DFT results

compound & case & theory & remark & result \\
\hline
gas-phase reaction [Mg(NH2)2]2 → 2 Mg(NH2)2 & - & a collision-limit estimate on CCSD(T)//PBE0-D3(BJ) & not checked against measurements & log10 of an upper bound on the high-pressure rate constant in s⁻¹ (200 °C) -9.7; log10 of an upper bound on the high-pressure rate constant in s⁻¹ (300 °C) -4.7; log10 of an upper bound on the high-pressure rate constant in s⁻¹ (400 °C) -1.2 \\
gas-phase reaction Zr(NHEt)(NMe2)3 → Zr(NMe2)3 + NHEt & - & a collision-limit estimate on PBE0-D3(BJ) & not checked against measurements & log10 of an upper bound on the high-pressure rate constant in s⁻¹ (200 °C) -22.2; log10 of an upper bound on the high-pressure rate constant in s⁻¹ (300 °C) -15.0; log10 of an upper bound on the high-pressure rate constant in s⁻¹ (400 °C) -9.9 \\
gas-phase reaction WOF4(NCMe) → WOF4 + MeCN & NCMe: acetonitrile & a collision-limit estimate on r2SCAN-D4//PBE0-D3(BJ) & not checked against measurements & log10 of an upper bound on the high-pressure rate constant in s⁻¹ (200 °C) 8.4; log10 of an upper bound on the high-pressure rate constant in s⁻¹ (300 °C) 9.8; log10 of an upper bound on the high-pressure rate constant in s⁻¹ (400 °C) 10.7 \\
gas-phase reaction WO3 → WO2 + O & - & a collision-limit estimate on r2SCAN-D4//PBE0-D3(BJ) & not checked against measurements & log10 of an upper bound on the high-pressure rate constant in s⁻¹ (200 °C) -49.9; log10 of an upper bound on the high-pressure rate constant in s⁻¹ (300 °C) -38.1; log10 of an upper bound on the high-pressure rate constant in s⁻¹ (400 °C) -29.9 \\
gas-phase reaction La(dmamp)3 → La(dmamp)2 + dmamp & dmamp: 1-dimethylamino-2-methyl-2-propoxo & a collision-limit estimate on r2SCAN-D4//PBE0-D3(BJ) & not checked against measurements; the functionals disagree widely & log10 of an upper bound on the high-pressure rate constant in s⁻¹ (200 °C) -29.8; log10 of an upper bound on the high-pressure rate constant in s⁻¹ (300 °C) -20.8; log10 of an upper bound on the high-pressure rate constant in s⁻¹ (400 °C) -14.5 \\
the gas-phase reaction Hf(NMe2)3(dmp) → Hf(NMe2)3 + dmp & dmp: 3-dimethylaminopropyl & a collision-limit estimate on PBE0-D3(BJ) & not checked against measurements & log10 of an upper bound on the high-pressure rate constant in s⁻¹ (200 °C) -16.3; log10 of an upper bound on the high-pressure rate constant in s⁻¹ (300 °C) -9.6; log10 of an upper bound on the high-pressure rate constant in s⁻¹ (400 °C) -5.0 \\
gas-phase reaction MoCl3(NH2)2 → MoCl2(NH2)2 + Cl & - & a collision-limit estimate on r2SCAN-D4//PBE0-D3(BJ) & not checked against measurements & log10 of an upper bound on the high-pressure rate constant in s⁻¹ (200 °C) -15.7; log10 of an upper bound on the high-pressure rate constant in s⁻¹ (300 °C) -9.9; log10 of an upper bound on the high-pressure rate constant in s⁻¹ (400 °C) -5.7 \\
gas-phase reaction Ga(thd) → Ga + thd & thd: 2,2,6,6-tetramethyl-3,5-heptanedionato & a collision-limit estimate on CCSD(T)//PBE0-D3(BJ) & not checked against measurements & log10 of an upper bound on the high-pressure rate constant in s⁻¹ (200 °C) -29.0; log10 of an upper bound on the high-pressure rate constant in s⁻¹ (300 °C) -20.8; log10 of an upper bound on the high-pressure rate constant in s⁻¹ (400 °C) -15.0 \\
the gas-phase reaction SiF(NMe2)3 → Si(NMe2)3 + F & - & a collision-limit estimate on PBE0-D3(BJ) & not checked against measurements & log10 of an upper bound on the high-pressure rate constant in s⁻¹ (200 °C) -54.2; log10 of an upper bound on the high-pressure rate constant in s⁻¹ (300 °C) -41.6; log10 of an upper bound on the high-pressure rate constant in s⁻¹ (400 °C) -32.8 \\
gas-phase reaction AlMe2Cl(PH3) → AlMe2Cl + PH3 & - & a collision-limit estimate on ωB97M-V//PBE0-D3(BJ) & not checked against measurements & log10 of an upper bound on the high-pressure rate constant in s⁻¹ (200 °C) 12.3; log10 of an upper bound on the high-pressure rate constant in s⁻¹ (300 °C) 13.1 \\
gas-phase reaction ZnMe(tBu) → ZnMe + tBu & - & a collision-limit estimate on PBE0-D3(BJ) & not checked against measurements & log10 of an upper bound on the high-pressure rate constant in s⁻¹ (200 °C) -6.1; log10 of an upper bound on the high-pressure rate constant in s⁻¹ (300 °C) -1.7; log10 of an upper bound on the high-pressure rate constant in s⁻¹ (400 °C) 1.4 \\
gas-phase reaction TiF(NMe2)3 → TiF(NMe2)2 + NMe2 & - & a collision-limit estimate on r2SCAN-D4//PBE0-D3(BJ) & not checked against measurements & log10 of an upper bound on the high-pressure rate constant in s⁻¹ (200 °C) -15.1; log10 of an upper bound on the high-pressure rate constant in s⁻¹ (300 °C) -9.0; log10 of an upper bound on the high-pressure rate constant in s⁻¹ (400 °C) -4.6 \\
gas-phase reaction Zn(NHtBu)2 → Zn(NHtBu) + NHtBu & - & a collision-limit estimate on ωB97M-V//PBE0-D3(BJ) & not checked against measurements & log10 of an upper bound on the high-pressure rate constant in s⁻¹ (200 °C) -16.4; log10 of an upper bound on the high-pressure rate constant in s⁻¹ (300 °C) -10.0; log10 of an upper bound on the high-pressure rate constant in s⁻¹ (400 °C) -5.4 \\
gas-phase reaction LiH → Li + H & - & a collision-limit estimate on CCSD(T)//PBE0-D3(BJ) & not checked against measurements & log10 of an upper bound on the high-pressure rate constant in s⁻¹ (200 °C) -11.3; log10 of an upper bound on the high-pressure rate constant in s⁻¹ (300 °C) -6.7; log10 of an upper bound on the high-pressure rate constant in s⁻¹ (400 °C) -3.5 \\
gas-phase reaction Cr(CO)5(OH2) → Cr(CO)5 + H2O & - & a collision-limit estimate on PBE0-D3(BJ) & not checked against measurements; a structure keeps a stray imaginary mode & log10 of an upper bound on the high-pressure rate constant in s⁻¹ (200 °C) 8.7; log10 of an upper bound on the high-pressure rate constant in s⁻¹ (300 °C) 10.0; log10 of an upper bound on the high-pressure rate constant in s⁻¹ (400 °C) 11.0 \\
gas-phase reaction InMe2(OSiH3) → InMe(OSiH3) + Me & - & a collision-limit estimate on PBE0-D3(BJ) & not checked against measurements & log10 of an upper bound on the high-pressure rate constant in s⁻¹ (200 °C) -9.8; log10 of an upper bound on the high-pressure rate constant in s⁻¹ (300 °C) -4.9; log10 of an upper bound on the high-pressure rate constant in s⁻¹ (400 °C) -1.5 \\
gas-phase reaction TaCl4(OMe) → TaCl4 + OMe & - & a collision-limit estimate on PBE0-D3(BJ) & not checked against measurements & log10 of an upper bound on the high-pressure rate constant in s⁻¹ (200 °C) -22.1; log10 of an upper bound on the high-pressure rate constant in s⁻¹ (300 °C) -15.0; log10 of an upper bound on the high-pressure rate constant in s⁻¹ (400 °C) -10.0 \\
the gas-phase reaction SbF2 → SbF + F & - & a collision-limit estimate on CCSD(T)//PBE0-D3(BJ) & not checked against measurements & log10 of an upper bound on the high-pressure rate constant in s⁻¹ (200 °C) -31.8; log10 of an upper bound on the high-pressure rate constant in s⁻¹ (300 °C) -23.4; log10 of an upper bound on the high-pressure rate constant in s⁻¹ (400 °C) -17.6 \\
gas-phase reaction In(nPr)Cl2 → InCl2 + nPr & - & a collision-limit estimate on PBE0-D3(BJ) & not checked against measurements & log10 of an upper bound on the high-pressure rate constant in s⁻¹ (200 °C) -6.9; log10 of an upper bound on the high-pressure rate constant in s⁻¹ (300 °C) -2.3; log10 of an upper bound on the high-pressure rate constant in s⁻¹ (400 °C) 1.0 \\
gas-phase reaction HfF(OMe)3 → HfF(OMe)2 + OMe & - & a collision-limit estimate on ωB97M(2)//PBE0-D3(BJ) & not checked against measurements & log10 of an upper bound on the high-pressure rate constant in s⁻¹ (200 °C) -34.2; log10 of an upper bound on the high-pressure rate constant in s⁻¹ (300 °C) -24.6; log10 of an upper bound on the high-pressure rate constant in s⁻¹ (400 °C) -17.9 \\
gas-phase reaction Ga(NMe2)2 → Ga(NMe2) + NMe2 & - & a collision-limit estimate on r2SCAN-D4//PBE0-D3(BJ) & not checked against measurements & log10 of an upper bound on the high-pressure rate constant in s⁻¹ (200 °C) 7.2; log10 of an upper bound on the high-pressure rate constant in s⁻¹ (300 °C) 9.2; log10 of an upper bound on the high-pressure rate constant in s⁻¹ (400 °C) 10.6 \\
the gas-phase reaction Hf(SiH3)Cl3 → HfCl3 + SiH3 & - & a collision-limit estimate on CCSD(T)//PBE0-D3(BJ) & not checked against measurements & log10 of an upper bound on the high-pressure rate constant in s⁻¹ (200 °C) -10.2; log10 of an upper bound on the high-pressure rate constant in s⁻¹ (300 °C) -5.3; log10 of an upper bound on the high-pressure rate constant in s⁻¹ (400 °C) -1.8 \\
gas-phase reaction TaCl4(OEt) → TaCl3(OEt) + Cl & - & a collision-limit estimate on ωB97M(2)//PBE0-D3(BJ) & not checked against measurements & log10 of an upper bound on the high-pressure rate constant in s⁻¹ (200 °C) -24.9; log10 of an upper bound on the high-pressure rate constant in s⁻¹ (300 °C) -17.6; log10 of an upper bound on the high-pressure rate constant in s⁻¹ (400 °C) -12.5 \\
the gas-phase reaction PPh3 → PPh2 + Ph & - & a collision-limit estimate on CCSD(T)//PBE0-D3(BJ) & not checked against measurements & log10 of an upper bound on the high-pressure rate constant in s⁻¹ (200 °C) -16.9; log10 of an upper bound on the high-pressure rate constant in s⁻¹ (300 °C) -10.4; log10 of an upper bound on the high-pressure rate constant in s⁻¹ (400 °C) -5.7 \\